{"formula": "otherwise H-covered Si(110)", "case": "band of the bend of SiH bonded to three Si (6 modes per cell) at the reacting site before the step Cl* + H* → HCl(g) (at two bonded surface atoms (Si-Cl and Si-H)), 1.3 nm² cell", "xc": "GGA-PBEsol", "remark": "not checked against measurements", "IR intensity per cell from the dynamic dipole normal to the surface [km/mol]": 2.9}
{"formula": "α-cristobalite SiO2(101) with 4.9 single silanols per nm²", "case": "band of the symmetric C-H stretch of CH2 bonded to two C (one mode per cell) at the reacting site after the step O-H* + Ru(EtCp)(dmpd) → O-Ru(EtCp)* + Hdmpd (dmpd = 2,4-dimethylpentadienyl), 1.6 nm² cell", "xc": "GGA-PBEsol", "remark": "not checked against measurements; the product may have lower forms", "IR intensity per cell from the dynamic dipole normal to the surface [km/mol]": 16}